DFT results

crystal & case & method & remark & coverage-induced change in adsorption energy from the clean surface (positive if weaker) [eV] \\
\hline
MoO2Cl2 adsorbed on Si-terminated Mo3Si(110) precovered with 8.9 Si per nm² & 1.35 nm² cell & optB88-vdW//rev-vdW-DF2 & the same calculation in rev-vdW-DF2 missed its lab check on clean surfaces; an adsorbed state may be short-lived; it may split as it lands & 0.32 \\
atomic N adsorbed on Mo(110) precovered with 2.9 (CH3)3CN per nm² & 1.75 nm² cell & r2SCAN+rVV10//rev-vdW-DF2 & the same calculation in rev-vdW-DF2 missed its lab check on clean surfaces; the clean surface's cell may differ in width & -0.09 \\
H$_2$O adsorbate on ruthenium (10$\bar{1}$5) with ethylbenzene preadsorbed at an areal density of 1.8 nm⁻² & 1.69 nm² cell, PhEt: ethylbenzene & r2SCAN+rVV10//rev-vdW-DF2 & the same calculation in rev-vdW-DF2 missed its lab check on clean surfaces; the clean surface's cell may differ in width & 0.27 \\
SiH$_3$N(CH$_3$)$_2$ on Si-terminated C54 TiSi$_2$(111) with preadsorbed CH$_3$CH(CH$_3$)O (4.4 nm⁻²) & simulation cell of 1.36 nm² in the surface plane & optB88-vdW//rev-vdW-DF2 & the same calculation in rev-vdW-DF2 missed its lab check on clean surfaces; the surface itself rearranges; the layer rearranges into a lower form than its reference; an adsorbed state may be short-lived; it may split as it lands; the search may have missed a lower arrangement of the layer; it binds differently on the clean surface & 0.48 \\